First-principles data

Cd3Hg2S2Te3 [Cm]
functional: PET-OMat-S (machine-learned potential)
remark: without LO-TO splitting
ω_max(Γ): 248 1/cm

TaNb4Mn5 [P4/mmm], (101) surface, 8.9 Å film
functional: WC
electronic DOS in a window of about ±0.2 eV centered on the Fermi energy: 0.893 states/eV per atom

K2AgAuZrTe4 [C222]
functional: r2SCAN
aggregate shear-wave velocity VS: 1.232 km/s
Debye temperature ΘD from the average sound velocity: 127.6 K

In4Ga2Se5S [P3m1]
functional: HSE06+D3(BJ)
computed widest band gap in the vicinity of the Fermi level: 1.246 eV
computed energy gap between occupied and unoccupied states: 1.246 eV

YNpSb2 [P4/mmm]
functional: PET-OMat-S (machine-learned potential)
remark: without LO-TO splitting
ω_max(Γ): 161 1/cm

HfIr6Ga5 [Immm]
functional: PBEsol
electronic DOS in a window of about ±0.4 eV centered on the Fermi energy: 0.294 states/eV per atom

Zr2PtGa2 [P4/mbm], (100) surface, 9.7 Å film
functional: r2SCAN
electron work function: 3.58 eV

Mg2AgInTe4 [I-42m], Pb substituting for In, 1 in 5
functional: PBEsol
substitution energy: 1.00 eV

Fe7Co [I4/mmm], neutral cobalt vacancy, supercell of 32 atoms
functional: r2SCAN
average outward displacement of the defect's nearest neighbors: -0.077 Å
maximum change in position of a host atom: 0.077 Å

CeMnSi [P4/nmm]
functional: r2SCAN
electronic DOS in a window of about ±0.4 eV centered on the Fermi energy: 1.590 states/eV per atom

(010)-oriented Sc3GaN4 surface [C2/m], 6.2 Å thick film
functional: r²SCAN+rVV10+SOC
CBM depth below vacuum: 2.28 eV

TiPt4S3Se7 [P3m1], I substituting for S (site 1 of 3), 1 in 9
functional: rVV10
electronic DOS in a window of about ±0.4 eV centered on the Fermi energy: 0.381 states/eV per atom

YHfIr2 [P4/mmm], (110) surface, 6.8 Å film
functional: r2SCAN
⟨dNN⟩: 2.785 Å
extent of the slab's atomic coordinates along the surface normal: 5.068 Å
shortest nearest-neighbor distance: 2.655 Å

Ta2CN [P-6m2], (11-20) surface, 7.4 Å film
functional: r2SCAN
surface energy γ: 2.93 J/m²

Sc4AlN5 [I4/m], neutral nitrogen vacancy (next to 1 Al and 5 Sc), supercell of 30 atoms
functional: HSE06
computed widest band gap in the vicinity of the Fermi level: 0.513 eV
computed energy gap between occupied and unoccupied states: 0.000 eV

Sr2IrPtSn4 [Amm2]
functional: HSE06
enthalpy of formation: -0.71 eV atom⁻¹